Compound; Case; Functional; Remark; E_vert(0 → -1) − EV in 4H-SiC [eV]; Ionic relaxation energy in charge state -1 after a vertical transition from charge state 0 [eV]; E_vert(-1 → 0) − EV in 4H-SiC [eV]; Ionic relaxation energy in charge state 0 after a vertical transition from charge state -1 [eV]; Configuration-coordinate difference ΔQ between the 0 and -1 charge states [amu^½ Å]
V_C near the SiO₂/4H-SiC(11̄00) interface; in 4H-SiC, 3.8 Å from interface 2, site coordinated by 4 Si; DFT-HSE06; "one site in one model; this method missed its lab check; includes rebonding"; 3.27; 0.57; 2.03; 0.66; 5.7